DFT results

Q: What does PBEsol+D3(BJ) give for orthorhombic GaAl5P6 (Pmm2) (on the lattice of GaAl5As6)?
A: The calculated band gap is 1.61 eV.

Task: estimate the r2SCANh result for trigonal InAl3P3Sb (P3m1).
Answer: calculated band gap 1.18 eV

Q: What does HSE06 give for rhombohedral Pt3Se2 (R32)?
A: The calculated band gap is 0.00 eV.

Task: estimate the rVV10 result for trigonal Sc2GaN3 (P-3m1) (-1% biaxial strain in the (0001) plane).
Answer: calculated band gap 0.80 eV

Q: What does rev-vdW-DF2 give for La4Ag3Zn (P4/mmm) (at 4 GPa)?
A: The calculated band gap is 0.00 eV.

Task: estimate the LDA result for rhombohedral Sn4TeSeS6 (R3m).
Answer: calculated band gap 0.25 eV

Task: estimate the DD-RSH-CAM result for orthorhombic CaB2S4 (Cccm).
Answer: calculated band gap 3.87 eV

Task: estimate the evGW@r2SCAN result for rhombohedral PbCaS2 (R-3m).
Answer: calculated band gap 2.85 eV

Q: What does r2SCAN+D3(BJ)-ATM give for monoclinic Cu3AsS2Se2 (C2)?
A: The calculated band gap is 0.00 eV.

Q: What does HISS+SOC give for rhombohedral Li2TaNbSe6 (R3)?
A: The calculated band gap is 1.28 eV.

Q: What does HSE06 give for tetragonal K4Ca4Bi3As (I4mm)?
A: The calculated band gap is 1.51 eV.

Q: What does rev-vdW-DF2 give for orthorhombic elemental phosphorus (Amm2) (+2% biaxial strain in the (001) plane)?
A: The calculated band gap is 0.57 eV.
When unstrained P (black phosphorus, Cmce) is measured, the band gap is 0.3 eV (direct).

Q: What does PBEsol give for rhombohedral MgZn3S2Te2 (R3m)?
A: The calculated band gap is 0.47 eV.

Q: What does mBEEF give for tetragonal RbMgAgTe2 (I-4m2) (+1% uniaxial strain along [001])?
A: The calculated band gap is 2.10 eV.

Task: estimate the HISS result for trigonal RbLiTeF6 (P312).
Answer: calculated band gap 5.62 eV

Q: What does LDA give for tetragonal WRu3Ga2 (P4/mmm)?
A: The calculated band gap is 0.00 eV.

Q: What does MVS give for orthorhombic RbO2Cl (Cmcm) (+1.8% shear strain between [001] and [100])?
A: The calculated band gap is 3.01 eV.

Q: What does HSE06 give for La2Sc2AlN5 (R3m)?
A: The calculated band gap is 0.65 eV.

Q: What does HSE06 give for monoclinic Mg2HfO4 (C2/m)?
A: The calculated band gap is 5.55 eV.

Task: estimate the HSE06 result for monoclinic Mg3ZnSi2O8 (Cm).
Answer: calculated band gap 5.68 eV

Task: estimate the HSE12s result for hexagonal V4SnN2O (P-6m2) (on the lattice of Ti4SnN2O).
Answer: calculated band gap 0.00 eV

Q: What does r2SCAN give for orthorhombic W2CoNi (Pmm2) (on the lattice of W2RuNi)?
A: The calculated band gap is 0.00 eV.

Q: What does HSE06 give for rhombohedral LaLu3O6 (R3)?
A: The calculated band gap is 5.64 eV.

Q: What does HSE06 give for rhombohedral Pb4MgS5 (R-3m)?
A: The calculated band gap is 0.78 eV.